Computed values

formula; symmetry; case; method; remark; surface energy γ [J m-2]
lead pyrotantalate; C2; (001) surface; r2SCAN+rVV10; -; 0.57
Sr3P2O; P4/mbm; (310) surface; r2SCAN meta-GGA; -; 0.85
RePt2; P-3m1; (01-11) surface; r2SCAN+rVV10; -; 2.38
Mn2Co3Al; Cmmm; (001) surface; r2SCAN meta-GGA; -; 2.27
cesium oxalate; P2_1/c; (001) surface; r2SCAN+rVV10; -; 0.32
cubic pyrochlore terbium pyrogermanate; -; (331) surface; r2SCAN meta-GGA; may be polar; 1.55
Sc5Hf2B13; Pm; (001) surface; r2SCAN meta-GGA; -; 2.57
CsNdSe2; R-3m; (10-11) surface; r2SCAN+rVV10; -; 0.56